CdO8Sn3Zn (Cm, no. 8) by MACE-MPA-0 (machine-learned potential) (remark: doubtful: the cell and its end members may not have kept one structure) -> excess enthalpy over a mechanical mixture of C2/m Cd2Sn3O8 and C2/m Zn2Sn3O8 7.769 meV/atom